Calculated properties

* Cd9Zn2HgS12 [Cm]: r²SCAN+D4 (remark: doubtful: it includes the strain energy of another functional's geometry) ΔH_mix relative to Cd3ZnS4 (Cm) and Cd3HgS4 (Cm) -3.405 meV/atom